Calculated properties

Calculations on the dilute limit of Ga doping in V<sub>8</sub>C<sub>7</sub> (P4<sub>3</sub>32) with r²SCAN yield a heat of solution of gallium on the vanadium sublattice of 2.94 eV, a heat of solution of gallium on the vanadium sublattice at the solubility limit of 2.94 eV and a volume change per Ga atom substituting for V of 1.5 Å³.